First-principles data

Calculations on a Na substitutional on Ti (NaTi) in hexagonal titanium silicon carbide (P6$_{3}$/mmc) (energetically preferred site among the inequivalent ones) with RPBE on r2SCAN geometries (remark: not checked against measurements) yield a solution energy (against bulk Na and bulk Ti) of 4.48 eV.
With r2SCAN, we obtain for a Zn atom (bonded to 4 O; 2.37 Å from the defect) at interstitial H (charge -1; as a hydroxyl; nearest metals Zn at 2.3 Å, Zn at 2.4 Å, Zn at 2.6 Å, Zn at 2.7 Å and Ga at 3.0 Å) in amorphous Ga-Zn-O with Ga:Zn = 1:2 (remark: such values missed their lab check; a learned potential made the glass; metals trap two of the electrons, and in HSE06 such forms are almost never as stable as charge +1; includes a lasting rearrangement of the glass) a quadrupole coupling C_Q of ⁶⁷Zn of 15.9 MHz and a field-gradient asymmetry η of 0.18.
With DD-r2SCAN + one-dimensional multiphonon theory with HSE06 coupling, we obtain for an O vacancy (VO) in cubic scandium oxide (Ia$\bar{3}$) (spin magnetic moments of 0 and 1 μB in charge states +2 and +1, respectively) (remark: other routes probably dominate; depends on where the coupling is taken; such values missed their lab check badly, and real capture can be far faster) a direct multiphonon capture cross-section at 300 K (electron capture at charge +2) of 9.1e-20 cm².
With HSE06, we obtain for a Pt substitutional on Li (PtLi) in LiNbO3-type lithium tantalate a distance from the Pt atom to its nearest neighbour, O (charge +3) of 1.99 Å, a displacement of the Pt atom from the lattice site (charge +3) of 0.31 Å, a distance from the Pt atom to its nearest neighbour, O (charge +1) of 2.04 Å, a displacement of the Pt atom from the lattice site (charge +1) of 0.27 Å, a distance from the Pt atom to its nearest neighbour, O (charge -1) of 1.99 Å and a displacement of the Pt atom from the lattice site (charge -1) of 0.84 Å.